DFT results

Task: estimate the WC result for intermetallic ZrCuAl(11-20) in P-6m2, No. 187 (slab thickness = 4.2 Å).
Answer: WF 3.91 eV